Within DFT-LDA, tetragonal As$_{2}$Ga$_{4}$NP [P-4m2] is found to have an atomic volume of 19 A^3/atom. Within PET-OMat-S (machine-learned potential), cubic CoCuPdPt [F-43m] is found to have an atomic volume of 14 A^3/atom. Within DD-RSH-CAM, trigonal O$_{6}$S$_{2}$Zr [P-3m1] is found to have a calculated electronic band gap of 6.7 eV. Within rSCAN, tetragonal Al$_{2}$B$_{3}$N$_{3}$P$_{2}$ [I-4m2] is found to have a N(E) within ~0.2 eV of E$_{F}$ of 0.218 states/eV per atom.